Formula & Space group & Case & Method & Remark & Result \\
\hline
intermetallic PtAgCu2 & Pmm2 & (1 1 0) facet, 4.4 Å thick film & EAM (force field) & doubtful & E_surf 1.6 J/m^2 \\
Mg2SSe & R3m & (11-20) surface, 18.2 Å film & PBE & - & calculated energy gap 2.8 eV \\
NiO & R-3m & Sb substituting for Ni, 1 in 14 & RPBE & doubtful: the moment doesn't fit the electron count, so bands are partly filled on this k-mesh & M_tot per cell 1.704 Bohr magnetons; largest atomic spin magnetic moment 1.393 Bohr magnetons \\
Zr2CN & R-3m & B substitutional on C (B_C), 25% B doping & SCAN & - & density of states N(E) averaged over approximately EF ± 0.4 eV 0.236 states/eV per atom \\
barium tin lead oxide (Ba2SnPbO6) & - & film with its surfaces parallel to the (100) planes, ~9 Å thick, outermost O replaced by Se & r2SCAN & - & calculated energy gap 0.2 eV \\
In3P2As & P3m1 & (11-20) facet, 4.3 Å thick film & PBE+D3(BJ) & - & conduction band minimum below the vacuum level 3.3 eV \\
YNaOS & P3m1 & (11-20) facet, 6.4 Å thick film & LDA & - & conduction band minimum below the vacuum level 2.4 eV \\
SnGeTiSiO8 & Imm2 & N substitutional on O (N_O) (next to 1 Ge, 1 Si and 1 Ti), substituted fraction x = 1/24 & PBEsol & - & substitutional energy 4.5 eV \\